At the r²SCAN level, Mg7Ga3 [C2/m] shows a plasma frequency of 6.04 eV, a rms Fermi velocity of 8.90 ×10⁵ m/s, a resistivity times mean free path of 12.8 ×10⁻¹⁶ Ω m², a lowest plasma frequency of 5.73 eV, a highest plasma frequency of 6.42 eV and a resistivity times mean free path along best axis of 11.4 ×10⁻¹⁶ Ω m².

According to r²SCAN, RhAl7 [Fm-3m] has a plasma frequency of 6.76 eV, a rms Fermi velocity of 8.49 ×10⁵ m/s and a resistivity times mean free path of 9.41 ×10⁻¹⁶ Ω m².